Q: What does r2SCAN give for BaNdReN4 (P21/m)?
A: The electron density of states mass is 2.4 m_e, the effective density of conduction states at 300 K is 9.3e+19 per cm³, the distance to the next conduction band is 0.23 eV, the hole mass is 3.3 m_e, the hole density of states mass is 5.0 m_e and the effective density of valence states at 300 K is 2.8e+20 per cm³.

Q: What does r2SCAN+rVV10 give for Cs2PdI2Cl4 (I4/mmm)?
A: The electron density of states mass is 0.68 m_e, the effective density of conduction states at 300 K is 1.4e+19 per cm³, the distance to the next conduction band is 0.74 eV, the hole mass is 1.4 m_e, the hole density of states mass is 4.8 m_e and the effective density of valence states at 300 K is 2.6e+20 per cm³.

Q: What does r2SCAN give for Ag2ZnSiS4 (Pmn21)?
A: The electron density of states mass is 0.23 m_e, the effective density of conduction states at 300 K is 2.8e+18 per cm³, the distance to the next conduction band is 0.94 eV, the hole mass is 1.1 m_e, the hole density of states mass is 1.5 m_e and the effective density of valence states at 300 K is 4.7e+19 per cm³.

Q: What does r2SCAN+rVV10 give for RbDy2Ag3Te5 (Cmcm)?
A: The electron density of states mass is 0.67 m_e, the effective density of conduction states at 300 K is 1.4e+19 per cm³, the distance to the next conduction band is 0.00 eV, the hole mass is 0.37 m_e, the hole density of states mass is 0.50 m_e and the effective density of valence states at 300 K is 8.8e+18 per cm³.

Q: What does r2SCAN+rVV10 give for K4AsH (C2/c)?
A: The electron density of states mass is 1.2 m_e, the effective density of conduction states at 300 K is 3.5e+19 per cm³, the distance to the next conduction band is 0.59 eV, the hole mass is 3.5 m_e, the hole density of states mass is 7.3 m_e and the effective density of valence states at 300 K is 5e+20 per cm³.

Q: What does r2SCAN give for Cu3P8S6Cl3 (Pnma)?
A: The electron density of states mass is 5.7 m_e, the effective density of conduction states at 300 K is 3.4e+20 per cm³, the distance to the next conduction band is 0.00 eV, the hole mass is 1.5 m_e, the hole density of states mass is 2.1 m_e and the effective density of valence states at 300 K is 7.6e+19 per cm³.

Q: What does r2SCAN give for Ag2GeF6 (P21/c)?
A: The electron density of states mass is 0.49 m_e, the effective density of conduction states at 300 K is 8.7e+18 per cm³, the distance to the next conduction band is 2.59 eV, the hole mass is 11 m_e, the hole density of states mass is 15 m_e and the effective density of valence states at 300 K is 1.4e+21 per cm³.

Q: What does r2SCAN give for LaBi3Ti3O12 (Pc)?
A: The electron density of states mass is 1.4 m_e, the effective density of conduction states at 300 K is 4.1e+19 per cm³, the distance to the next conduction band is 0.09 eV, the hole mass is 5.6 m_e, the hole density of states mass is 7.5 m_e and the effective density of valence states at 300 K is 5.1e+20 per cm³.

Q: What does r2SCAN+rVV10 give for RbTlSe (P3m1)?
A: The electron density of states mass is 0.37 m_e, the effective density of conduction states at 300 K is 5.6e+18 per cm³, the distance to the next conduction band is 2.62 eV, the hole mass is 1.1 m_e, the hole density of states mass is 3.6 m_e and the effective density of valence states at 300 K is 1.7e+20 per cm³.

Task: estimate the r2SCAN+rVV10 result for Fr2CaSnCl6 (Fm-3m).
Answer: electron density of states mass 1.9 m_e, effective density of conduction states at 300 K 6.5e+19 per cm³, distance to the next conduction band 0.30 eV, hole mass 1.4 m_e, hole density of states mass 3.5 m_e and effective density of valence states at 300 K 1.7e+20 per cm³

Task: estimate the r2SCAN+rVV10 result for Fr2H2Se (C2/c).
Answer: electron density of states mass 1.1 m_e, effective density of conduction states at 300 K 3.1e+19 per cm³, distance to the next conduction band 0.48 eV, hole mass 2.3 m_e, hole density of states mass 5.8 m_e and effective density of valence states at 300 K 3.5e+20 per cm³

Q: What does r2SCAN+rVV10 give for NbOI3 (C2)?
A: The electron density of states mass is 7.9 m_e, the effective density of conduction states at 300 K is 5.6e+20 per cm³, the distance to the next conduction band is 0.13 eV, the hole mass is 1.0 m_e, the hole density of states mass is 3.1 m_e and the effective density of valence states at 300 K is 1.4e+20 per cm³.

Task: estimate the r2SCAN+rVV10 result for InCrSe3 (Pnma).
Answer: electron density of states mass 5.3 m_e, effective density of conduction states at 300 K 3.1e+20 per cm³, distance to the next conduction band of its spin 0.00 eV, hole mass 1.6 m_e, hole density of states mass 3.3 m_e and effective density of valence states at 300 K 1.5e+20 per cm³

Q: What does r2SCAN+U give for BaCrF5 (C2/c)?
A: The electron density of states mass is 7.5 m_e, the effective density of conduction states at 300 K is 5.2e+20 per cm³, the distance to the next conduction band of its spin is 1.00 eV, the hole mass is 31 m_e, the hole density of states mass is 20 m_e and the effective density of valence states at 300 K is 2.2e+21 per cm³.

Task: estimate the r2SCAN result for BaCa2Ti2O7 (I4/mmm).
Answer: electron density of states mass 1.6 m_e, effective density of conduction states at 300 K 5.2e+19 per cm³, distance to the next conduction band 0.03 eV, hole mass 1.7 m_e, hole density of states mass 2.8 m_e and effective density of valence states at 300 K 1.2e+20 per cm³

Task: estimate the r2SCAN+U result for Ba2MnF6 (P-3m1).
Answer: electron density of states mass 0.53 m_e, effective density of conduction states at 300 K 9.7e+18 per cm³, distance to the next conduction band of its spin 0.22 eV, hole mass 12 m_e, hole density of states mass 18 m_e and effective density of valence states at 300 K 2e+21 per cm³

Task: estimate the r2SCAN result for Tl2SnF6 (P-3m1).
Answer: electron density of states mass 0.96 m_e, effective density of conduction states at 300 K 2.4e+19 per cm³, distance to the next conduction band 1.92 eV, hole mass 3.1 m_e, hole density of states mass 20 m_e and effective density of valence states at 300 K 2.2e+21 per cm³

Q: What does r2SCAN+rVV10 give for BaGdAgSe3 (Cmcm)?
A: The electron density of states mass is 0.82 m_e, the effective density of conduction states at 300 K is 1.9e+19 per cm³, the distance to the next conduction band of its spin is 0.22 eV, the hole mass is 0.71 m_e, the hole density of states mass is 0.77 m_e and the effective density of valence states at 300 K is 1.7e+19 per cm³.

Q: What does r2SCAN+rVV10 give for RaPb2(CO3)2F2 (R-3m)?
A: The electron density of states mass is 4.1 m_e, the effective density of conduction states at 300 K is 2.1e+20 per cm³, the distance to the next conduction band is 0.63 eV, the hole mass is 1.3 m_e, the hole density of states mass is 12 m_e and the effective density of valence states at 300 K is 9.9e+20 per cm³.

Q: What does r2SCAN+rVV10 give for Sr2Ag2USe5 (C2/m)?
A: The electron density of states mass is 6.6 m_e, the effective density of conduction states at 300 K is 4.2e+20 per cm³, the distance to the next conduction band of its spin is 0.23 eV, the hole mass is 1.6 m_e, the hole density of states mass is 2.6 m_e and the effective density of valence states at 300 K is 1.1e+20 per cm³.

Q: What does r2SCAN+rVV10 give for ordered CdSnAs0.5P1.5 (C2)?
A: The electron density of states mass is 0.059 m_e, the effective density of conduction states at 300 K is 3.6e+17 per cm³, the distance to the next conduction band is 0.96 eV, the hole mass is 0.37 m_e, the hole density of states mass is 0.45 m_e and the effective density of valence states at 300 K is 7.5e+18 per cm³.

Task: estimate the r2SCAN+rVV10 result for C10H13NaO9 (P-1).
Answer: electron density of states mass 13 m_e, effective density of conduction states at 300 K 1.2e+21 per cm³, distance to the next conduction band 0.00 eV, hole mass 9.6 m_e, hole density of states mass 9.8 m_e and effective density of valence states at 300 K 7.8e+20 per cm³

Q: What does r2SCAN give for AgCrTiSe4 (Ima2)?
A: The electron density of states mass is 2.4 m_e, the effective density of conduction states at 300 K is 9.1e+19 per cm³, the distance to the next conduction band of its spin is 0.00 eV, the hole mass is 0.49 m_e, the hole density of states mass is 0.90 m_e and the effective density of valence states at 300 K is 2.1e+19 per cm³.

Q: What does r2SCAN give for Ba2Pd(AsO4)2 (C2/m)?
A: The electron density of states mass is 7.5 m_e, the effective density of conduction states at 300 K is 5.2e+20 per cm³, the distance to the next conduction band is 2.57 eV, the hole mass is 6.3 m_e, the hole density of states mass is 12 m_e and the effective density of valence states at 300 K is 1.1e+21 per cm³.